Calculated properties

r²SCAN gives Ba3SrZn2W2O12 [R3m] (at 300 K) a median velocity of the phonons responsible for heat conduction of 2.2 km/s.
r²SCAN gives MoCaN3 [No. 12] (at a temperature of 600 K) a median heat-carrier speed in the least thermally conductive direction of 2.3 km/s and a κ-weighted median phonon lifetime for transport along the least conductive direction of 2.9 ps.